DFT results

fourth transition state in the aqueous cleavage of the Si-N bond of SiF₃-N(SiH₃)₂ (a cluster model of silicon nitride) by HF₂⁻, 2 further explicit waters, etchant at 1 mol/L, associative path; at this point: Si-N breaks / ωB97M-V/SMD//B3LYP-D4 / Si-N Wiberg bond order (bond to the leaving group) 0.04 / intrinsic atomic orbital charge on the central Si 2.08 e / intrinsic atomic orbital charge on the leaving N -1.18 e
first intermediate in silicon nitride wet etching, modeled as aqueous Si-N hydrolysis of the Si(NHSiH₃)F₂-NHSiH₃ cluster with assistance from NH₃, 3 further explicit waters, etchant at 1 mol/L, associative path; at this point: adduct / ωB97M-V/SMD//B3LYP-D4 / Si-N Wiberg bond order (bond to the leaving group) 0.75 / intrinsic atomic orbital charge on the central Si 1.86 e / intrinsic atomic orbital charge on the leaving N -1.19 e / Si-O Wiberg bond order (new bond) 0.62
first intermediate in the aqueous cleavage of the Si-N bond of Si(NHSiH3)(OH)2-NHSiH3 (a cluster model of silicon nitride) by HF2⁻ with NH4⁺, 3 further explicit waters, etchant at 1 mol/L, its parts already together, associative path; at this point: adduct / ωB97M-V/SMD//B3LYP-D4 / Si-N Wiberg bond order (bond to the leaving group) 0.69 / intrinsic atomic orbital charge on the central Si 1.81 e / intrinsic atomic orbital charge on the leaving N -1.16 e / Si-F Wiberg bond order (new bond) 0.39
first intermediate in the aqueous cleavage of the Si-N bond of Si(OH)₃-NHSiH₃ (a cluster model of silicon nitride) by F⁻, 2 further explicit waters, etchant at 1 mol/L, associative path; at this point: adduct / ωB97M-V/SMD//B3LYP-D4 / Si-N Wiberg bond order (bond to the leaving group) 0.73 / intrinsic atomic orbital charge on the central Si 1.86 e / intrinsic atomic orbital charge on the leaving N -1.19 e / Si-F Wiberg bond order (new bond) 0.43
intermediate in the aqueous cleavage of the Si-N bond of SiF3-N(SiH3)2 (a cluster model of silicon nitride) by F⁻, no further explicit waters, etchant at 1 mol/L, associative path; at this point: adduct / ωB97M-V/SMD//B3LYP-D4 / Si-N Wiberg bond order (bond to the leaving group) 0.72 / intrinsic atomic orbital charge on the central Si 2.00 e / intrinsic atomic orbital charge on the leaving N -1.34 e
third intermediate in the aqueous cleavage of the Si-N bond of Si(NHSiH3)(NH2)2-NHSiH3 (a cluster model of silicon nitride) by OH⁻ with N(CH3)4⁺, 3 further explicit waters, etchant at 1 mol/L, its parts already together, associative path; at this point: adduct / ωB97M-V/SMD//B3LYP-D4 / Si-N Wiberg bond order (bond to the leaving group) 0.31 / intrinsic atomic orbital charge on the central Si 1.71 e / intrinsic atomic orbital charge on the leaving N -0.96 e / Si-O Wiberg bond order (new bond) 0.60
second transition state of attack by aqueous H₃PO₄ with H₃O⁺ on the SiCN model cluster Si(CH₃)(NH₂)₂-NHSiH₃ (Si–N cleavage pathway), 3 further explicit waters, etchant at 1 mol/L, its parts already together, associative path; at this point: H transfer / ωB97M-V/SMD//B3LYP-D4 / Si-N Wiberg bond order (bond to the leaving group) 0.68 / intrinsic atomic orbital charge on the central Si 1.68 e / intrinsic atomic orbital charge on the leaving N -1.07 e
the third intermediate in the aqueous cleavage of the Si-N bond of Si(CH2SiH3)(OH)2-NHSiH3 (a cluster model of SiCN) by F⁻ with NH4⁺, 3 further explicit waters, etchant at 1 mol/L, its parts already together, associative path; at this point: adduct / ωB97M-V/SMD//B3LYP-D4 / Si-N Wiberg bond order (bond to the leaving group) 0.30 / intrinsic atomic orbital charge on the central Si 1.76 e / intrinsic atomic orbital charge on the leaving N -0.94 e / Si-F Wiberg bond order (new bond) 0.47
fourth intermediate in the aqueous cleavage of the Si-N bond of Si(NHSiH3)2F-NHSiH3 (a cluster model of silicon nitride) by HF with H3PO4, 3 further explicit waters, etchant at 1 mol/L, its parts already together, associative path; at this point: adduct / ωB97M-V/SMD//B3LYP-D4 / Si-N Wiberg bond order (bond to the leaving group) 0.66 / intrinsic atomic orbital charge on the leaving N -1.18 e / Si-O Wiberg bond order (new bond) 0.46
second transition state for Si-N bond cleavage in the silicon nitride cluster model Si(NH₂)₂(OH)-NHSiH₃ by H₃PO₄ in water, no further explicit waters, etchant at 1 mol/L, associative path; at this point: H transfer / ωB97M-V/SMD//B3LYP-D4 (remark: the vibrations don't confirm a saddle) / Si-N Wiberg bond order (bond to the leaving group) 0.75 / intrinsic atomic orbital charge on the central Si 1.76 e / intrinsic atomic orbital charge on the leaving N -1.19 e
intermediate in the aqueous cleavage of the Si-N bond of Si(NH2)2(OH)-N(SiH3)2 (a cluster model of silicon nitride) by water (helped by NH3), 3 further explicit waters, etchant at 1 mol/L, associative path; at this point: adduct / ωB97M-V/SMD//B3LYP-D4 / Si-N Wiberg bond order (bond to the leaving group) 0.65 / intrinsic atomic orbital charge on the central Si 1.75 e / intrinsic atomic orbital charge on the leaving N -1.33 e